DFT results

According to r2SCAN+rVV10, tetragonal In2CuAsTe2 in I-4m2 (600 K) has a cubic forces at classical thermal displacements percent of harmonic of 29, a four phonon percent of heat carrying phonons scattering of 28 and a tunnelling percent of conductivity of 3.
According to r²SCAN, triclinic sodium metaphosphate in P-1 has a mean phonon frequency (Na) of 194 cm-1, a mean phonon frequency (P) of 635 cm-1 and a mean phonon frequency (O) of 519 cm-1.
At the r²SCAN level, monoclinic InNdBaO4 in P21/c shows a rms displacement at 298 K (Ba, a) of 0.092 Å, a rms displacement at 298 K (Ba, b) of 0.092 Å, a rms displacement at 298 K (Ba, c) of 0.099 Å, a rms displacement at 298 K (Nd, a) of 0.072 Å, a rms displacement at 298 K (Nd, b) of 0.070 Å and a rms displacement at 298 K (Nd, c) of 0.086 Å.
According to r²SCAN, monoclinic Pb2TiO7Se2ClF in P21 (remark: signs depend on the cell's orientation) has a piezoelectric stress coefficient (e14) of -0.26 C/m², a piezoelectric stress coefficient (e16) of -0.13 C/m², a piezoelectric stress coefficient (e21) of -0.30 C/m², a piezoelectric stress coefficient (e22) of -1.74 C/m², a piezoelectric stress coefficient (e23) of -0.78 C/m² and a piezoelectric stress coefficient (e25) of -0.31 C/m².